Calculated properties

transition-state theory on r2SCAN+rVV10 gives the reaction PH2(tBu) → C4H10P* + H* (by P-H scission, with the H going to the surface's O; PH2(tBu) = (tert-butyl)phosphine) on amorphous Al2O3 surface bearing 7.2 OH groups per nm² (lateral cell area 1.11 nm², under 10 Pa of gas) (remark: this method missed its lab check on sticking probabilities; a lower path may exist; one patch of a glass that a learned potential made; the product can fall back, so it assumes a further step that takes 1 s; the slab has a lower form) a log10 of the net rate per site in s⁻¹, ignoring competing reactions (150 °C) of -17.7, a log10 of the net rate per site in s⁻¹, ignoring competing reactions (250 °C) of -16.9, a log10 of the net rate per site in s⁻¹, ignoring competing reactions (350 °C) of -16.3 and a log10 of the net rate per site in s⁻¹, ignoring competing reactions (450 °C) of -15.8.
r2SCAN+rVV10//rev-vdW-DF2 predicts that the reaction CNH* → CN* + H* on Ni-terminated δ-Ni2Si(100) (axes b < a < c) (remark: the same calculation in rev-vdW-DF2 missed its lab check) has an activation barrier from the adsorbed reactant of 0.89 eV.
CCSD(T)//ωB97X-D3(BJ) gives gaseous B(OH)3 (name: trihydroxyborane) (remark: not checked against measurements) a vertical ionization energy of 12.48 eV and an adiabatic ionization energy of 11.84 eV.
HISS predicts that Ru on Hf's site in monoclinic HfO2 (space group P21/c) (net spin 1 μB at charge -3 and 0 μB at charge -4, in a metastable form at charge -3) (remark: one charge is never the lowest (negative U); this method missed its lab check) has a transition level above valence band (-3/-4) of 5.67 eV and a transition level below conduction band (-3/-4) of 0.91 eV.
HSE06 on r2SCAN geometries gives an In atom (bonded to 6 O at 2.14 to 2.30 Å) (the higher in coupling of 2 such) in amorphous In-Ga-Zn oxide (In:Ga:Zn = 4:1:1) (defect-free, quenched sample 4) (remark: such values missed their lab check, which had only other elements; a learned potential made the glass) a quadrupole coupling C_Q of ¹¹⁵In of 98 MHz.
PBE0-D3(BJ)//ωB97X-D3(BJ) gives the gas-phase ion-pair formation e⁻ + Ir(MeCp)(chd) → Ir(chd)⁺ + MeCp⁻ + e⁻ (chd: 1,3-cyclohexadiene) (remark: not checked against measurements) a thermochemical threshold energy at 0 K of 9.91 eV.
r2SCAN meta-GGA predicts that an In atom (bonded to 5 O; 2.54 Å from the defect) at an O vacancy (charge +2; the missing O was bonded to 2 In and 1 Ga; nearest metals Ga at 1.7 Å, In at 2.5 Å, In at 2.7 Å, Zn at 3.1 Å and In at 3.4 Å) in InGaZnO4 in a low-density amorphous state at 4.75 g/cm³ (remark: such values missed their lab check, which had only other elements; a learned potential made the glass) has a quadrupole coupling C_Q of ¹¹⁵In of 400 MHz and a field-gradient asymmetry η of 0.82.
binary-encounter-Bethe (BEB) theory on Hartree-Fock orbitals with an ωB97M-V threshold predicts that gaseous CuCl(PF3) (name: chloro(trifluorophosphine)copper) (remark: not checked against measurements; Hartree-Fock's electronic state may differ from DFT's) has a total electron-impact ionization cross section at 100 eV of 10.8 Å², a total electron-impact ionization cross section at 200 eV of 9.68 Å², a total electron-impact ionization cross section at 500 eV of 6.44 Å² and a total electron-impact ionization cross section at 1000 eV of 4.14 Å².
DFT (PBEsol) predicts that hexagonal TiReSi (space group P-62m) (structure optimized with r2SCAN) has a product ρλ of resistivity and mean free path (constant mean free path, along a) of 61.8 ×10⁻¹⁶ Ω m², a product ρλ of resistivity and mean free path (constant mean free path, along c) of 19.4 ×10⁻¹⁶ Ω m² and a product ρλ of resistivity and mean free path (constant mean free path, from the conductivity's mean over directions) of 35.8 ×10⁻¹⁶ Ω m².
ωB97M-V//ωB97X-D3(BJ) predicts that the product complex of the gas-phase ligand exchange MoCl4 + Al(N(CH3)2)3 → Mo(N(CH3)2)Cl3 + Al(N(CH3)2)2Cl (spin triplet) (remark: not checked against measurements) has an enthalpy at 298 K relative to the separated reactants of -228.7 kJ/mol.
DD-PBE0 on HSE06 geometries gives an O vacancy (VO) in alpha-quartz silicon(IV) oxide (space group P3221) (charge -1, spin 1/2, about C1 symmetry, nucleus: O with 2 Si at 1.61 to 1.63 Å, 4.23 Å from the atom with the most spin) (remark: a lower, rearranged state exists) an isotropic ¹⁷O hyperfine coupling a of -4.42 MHz, an axial ¹⁷O hyperfine coupling b (A∥ = a + 2b) of -0.77 MHz, a quadrupole coupling eQVzz/h of ¹⁷O of -5.32 MHz and a net spin on the atom (in its Voronoi cell) of 0.005 electrons.
CCSD(T)//ωB97X-D3(BJ) gives cleavage of the SiCl3–SiH3O bond in gas-phase SiCl3(OSiH3) (remark: not checked against measurements) a bond dissociation energy at 0 K of 5.90 eV.
r2SCAN on HSE06 geometries predicts that an interstitial H atom (H_i) in GaAs (gallium monoarsenide) (charge 0, spin 1/2, about C3v symmetry, nucleus: As with 4 Ga at 2.43 to 2.45 Å, 4.58 Å from the atom with the most spin, mean of 3 alike) (remark: this charge is never the stable one; the isotropic part lacks core polarization; in a test radical the isotropic part was over 25% off the all-electron value) has an isotropic ⁷⁵As hyperfine coupling a of 48.2 MHz and an axial ⁷⁵As hyperfine coupling b (A∥ = a + 2b) of 7.93 MHz.
r2SCAN+rVV10 gives a free-standing rutile (P42/mnm) TiO2(100) slab with 6 cation layers (2 by 2 cell, each surface having taken up 3 HCl for every 54 Å²) (remark: not checked against measurements; sensitive to the arrangement of H) a change from the bulk in the spacing between cation layers 1 and 2 (counted from the face with the higher vacuum level) of 0.6 %, a change from the bulk in the spacing between cation layers 2 and 3 (counted from the face with the higher vacuum level) of 0.7 %, a change from the bulk in the spacing between cation layers 3 and 4 (counted from the face with the higher vacuum level) of 0.2 %, a change from the bulk in the spacing between cation layers 4 and 5 (counted from the face with the higher vacuum level) of 0.8 % and a change from the bulk in the spacing between cation layers 5 and 6 (counted from the face with the higher vacuum level) of 0.5 %.
r2SCAN+rVV10 gives the reaction Ni(py)2* + 2 Cl* → Ni vacancy + NiCl2(py)2(g) (py = pyridine) at a top Ni atom (originally bonded to 5 Cl) on NiCl2(10-14) (1.44 nm² cell) (remark: not checked against measurements; a structure isn't fully relaxed; another spin state is close in energy) a desorption energy of the etch product of 2.14 eV.
ωB97X-D3(BJ) predicts that the post-reactive complex for MoO2I2 + Zn(C2H5)2 → MoO2(C2H5)I + Zn(C2H5)I (ligand exchange, gas phase) (S = 0) has a Zn-I distance (bond that the reaction forms) of 2.45 Å and a Zn-I Mayer bond order (bond that the reaction forms) of 0.98.
rev-vdW-DF2 gives the decomposition of surface-bound CH3CH2I to surface-bound CH3CHI and hydrogen adatom on Rh(111) (remark: this method missed its lab check; only an estimate, as no saddle converged; further bonds break past the saddle; the top lies below the separated reactants or products) an activation barrier from the adsorbed reactant of 0.34 eV and an energy of the transition state relative to the gas-phase reactant of -0.99 eV.
r2SCAN+rVV10 predicts that MoCl5 adsorbed on a full inhibitor layer of ethanol (bound by EtOH → C2H5O* + ½ H2; 4.7 per nm²) on bare Cu(111) surface (1.48 nm² supercell) (remark: the inhibitors move aside, over an unknown barrier) has a shortest distance from the molecule's Cl to the surface's Cu of 2.36 Å, a shortest distance from the molecule's Mo to the surface's Cu of 2.63 Å, a height of the precursor's Mo above the undisturbed layer's top heavy atom of -1.0 Å and a net Bader charge of the adsorbed molecule of -1.38 e.
r2SCAN meta-GGA gives a Zn atom (bonded to 4 O; 3.15 Å from the defect) at interstitial H (charge -1; as H on metal; nearest metals In at 1.9 Å, In at 1.9 Å, In at 3.1 Å, Zn at 3.1 Å and Zn at 3.2 Å) in amorphous In-Zn oxide (In:Zn = 1:2) (remark: not checked against measurements; a learned potential made the glass; usually not the lowest form at this charge; without the cell's charged background, about 0.2 eV higher per unit of positive charge; with the core hole its sign may differ) an initial-state Zn 1s binding-energy shift (relative to its element's mean in the defect-free film) of 0.37 eV and an initial-state Zn 1s binding-energy shift (relative to the same atom without the defect) of -0.03 eV.
RPBE//rev-vdW-DF2 gives cyclo[C(CH2CH3)CH2CH2CH2CH2]* → cyclo[C(CH2CH3)CH2CH2CH2CH]* + H* on Ru(10-15) (remark: not checked against measurements) a reaction energy (each species adsorbed separately) of -0.67 eV.
HSE06 on r2SCAN+rVV10 geometries predicts that HfO2:Al,Ti (P21/c monoclinic), Al on 6.25% and Ti on 3.12% of cation sites, compensating vacancies on 1.56% of O sites (zero external stress, random alloy modelled by one Hf29Al2TiO63 SQS) (remark: not checked against measurements) has a highest filled level relative to the polar Pca21 phase's (aligned at the anions) of 0.13 eV and a lowest empty level relative to the polar Pca21 phase's (aligned at the anions) of 0.03 eV.
r2SCAN-D4/SMD//B3LYP-D4 with no outer waters predicts that the aqueous equilibrium [Cu(H2O)6]²⁺ + C2H8N2 ⇌ [Cu(C2H8N2)(H2O)3]²⁺ + 3 H2O (ligand, in any protonation state: ethylenediamine) (remark: the same calculation in ωB97M-V/SMD missed its lab check; the method's mean absolute error on like measurements is 8.8 log units) has a log10 of the binding constant at 25 °C of 19.8.
RPBE//rev-vdW-DF2 gives adsorbed cyclo[CH2CH2CH2CHCH] on the Si-terminated IrSi(011) surface (axes b < a < c) (remark: the same calculation in rev-vdW-DF2 missed its lab check) an adsorption energy (negative if bound) of -0.26 eV and a formation energy (against CH4(g) and H2(g)) of 5.11 eV.
optB88-vdW//rev-vdW-DF2 predicts that the surface reaction H2O_ads → OH_ads + H_ads on Mo(110) with 10.7 × 10¹⁴ cm⁻² of preadsorbed O (surface cell area 1.12 nm²) (remark: the same calculation in rev-vdW-DF2 missed its lab check on clean surfaces' barriers; the layer rearranges into a lower form than its reference; the layer has a lower arrangement that the search missed; counts from the reactant's rearranged layer) has an activation barrier from the adsorbed reactant of 0.83 eV and a reverse activation barrier from the separately adsorbed products of 1.77 eV.
B2GP-PLYP-D3(BJ)//ωB97X-D3(BJ) gives the gas-phase dissociative ionization e⁻ + Si(NMe2)2(NEtMe) → Si(NMe2)2⁺ + NEtMe + 2 e⁻ (remark: not checked against measurements) a thermochemical threshold energy at 0 K of 9.38 eV.
r2SCAN meta-GGA gives O substituting for Si in an off-center position in rhombohedral CaSi2 (calcium disilicide) (space group R-3m) (6c silicon site, first neighbor another silicon atom 2.43 Å away) a relaxation volume (192-site supercell) of 1.0 Å³, a distance from the defect atom to the nearest Si atom of 1.74 Å, a displacement of the O defect atom from the center of its site of 1.13 Å and a Bader charge of the O defect atom of -1.61 e.
r2SCAN+rVV10 predicts that zinc blende Al0.67Sc0.33N doped with Ti on 18.8% of cation sites, charge-compensated by cation vacancies on 6.25% of cation sites (zero external stress, random alloy modelled by one Al20Sc16Ti9N48 SQS) has an effective coordination number of Sc of 3.8, a mean bond length of Sc of 2.088 Å, an effective coordination number of Al of 3.9, a mean bond length of Al of 1.905 Å, an effective coordination number of Ti of 3.9 and a mean bond length of Ti of 1.911 Å.
B3LYP-D4/C-PCM gives the third transition state in the aqueous cleavage of the Hf-O bond of Hf(OH)3-OHf(OH)3 (a cluster model of HfO2) by HO2⁻ (keeping its O-O bond) (3 further explicit waters, etchant at 1 mol/L, a path on which the metal first binds the new group; at this point: Hf-O breaks) a Hf-O distance (bond to the leaving group) of 3.183 Å and a magnitude of the imaginary frequency of 79 cm-1.
ωB97M-V/SMD//B3LYP-D4 with 12 explicit outer waters predicts that aqueous [Co(C2H2N3)(H2O)5]⁺ (octahedral, quartet, ligand bound by 1 ring N; ligand, in any protonation state: 1,2,4-triazole) has a total intrinsic atomic orbital charge on the outer waters of 0.19 e.
ωB97M-V without VV10//ωB97X-D3(BJ) gives gaseous WO2(NEtMe)2 (name: bis(ethylmethylamido)dioxotungsten) (remark: not checked against measurements) a mean static electronic polarizability of 20.7 Å³.
r2SCAN+rVV10//rev-vdW-DF2 gives the reaction H2* + F* → HF* + H* on Si-terminated MnP-type RhSi(011) (axes b < a < c) (remark: not checked against measurements) a reaction energy (each species adsorbed separately) of 1.07 eV.
r2SCAN+rVV10 predicts that the reaction Si-N + HF → Si-F + H-N of one molecule with one Si-N bond in a-SiOCN (11 at.% H, Si40O40N18C10H14 supercell) (at one 1.73 Å bond picked for a low transition state, with the attacked Si bonded to 2 O, 1 N and 1 C, and the leaving N to 3 Si at angles of 107° and 135° to the bond, in the product) (remark: the glass is a bond-switching model; the attacked bond doesn't fully break) has a distance from the attacked Si to the leaving N of 1.94 Å, a distance from the attacked Si to the molecule's F of 1.71 Å, a distance from the molecule's F to the transferred H of 2.02 Å and a distance from the leaving N to the transferred H of 1.03 Å.